Calculated properties

[BEEF-vdW, on RPBE's structures] Nb20TaSc2S40 [P-1], (001) slab, slab: large (remark: relaxed again to a c axis 7% longer than its try's): ΔE_ads of H* (DFT, BEEF-vdW) = -0.36 eV